Calculated properties

r2SCAN (our DFT code, on a learned potential's structure) gives a Σ11(113) grain boundary in Cu with B at interstitial site 1 and H at interstitial site 2 a grain boundary specific resistivity of 0.8757 fΩ m².
r2SCAN (our DFT code, on a learned potential's structure) predicts that the Ir Σ11(113) GB with Si substituted at its most open site has a grain boundary specific resistivity of 1.083 fΩ m².
LDA (SIESTA, on a learned potential's structure, single-ζ) predicts that a Σ3(112) grain boundary in Mo has a grain boundary specific resistivity of 0.5863 fΩ m².
r2SCAN (our DFT code, on a learned potential's structure) gives a (10-13) grain boundary in Ru, second form, with S in hole 1 and S for its roomy atom a grain boundary specific resistivity of 0.7797 fΩ m².
LDA (CP2K, on a learned potential's structure) predicts that a Σ5(310) grain boundary in W with Cl at interstitial site 1 and substitutional S at the loose site (2-fold supercell) has a grain boundary specific resistivity of 1.769 fΩ m².
r2SCAN (CP2K, on a learned potential's structure) predicts that the Σ27(115) boundary of Rh co-doped with C (interstitial site 1) and two F atoms (interstitial site 2 and the large-volume substitutional site) has a grain boundary specific resistivity of 0.8631 fΩ m².
r2SCAN (our DFT code, on a learned potential's structure) predicts that a Σ3(111) CSL boundary in W hosting hydrogen in interstitial void no. 1 has a grain boundary specific resistivity of 1.520 fΩ m².
LDA (SIESTA, on a learned potential's structure, single-ζ) gives the Mo Σ3(111) grain boundary with S substituted at the loose site a grain boundary specific resistivity of 1.152 fΩ m².
LDA (CP2K, unrelaxed, minimal basis) gives a Σ = 5 (310) CSL boundary of Cu in its second atomic arrangement a grain boundary specific resistivity of 0.2155 fΩ m².
LDA (CP2K, on a learned potential's structure) gives the Ru(21-30) GB a grain boundary specific resistivity of 0.5766 fΩ m².
r2SCAN (our DFT code, on a learned potential's structure) predicts that Ru GB (11-21) with interstitial impurities (C at site 1, B at site 2) has a grain boundary specific resistivity of 0.9518 fΩ m².
r2SCAN (our DFT code, on a learned potential's structure) gives a Σ3(111) CSL boundary in Mo hosting oxygen in interstitial void no. 3 a grain boundary specific resistivity of 1.297 fΩ m².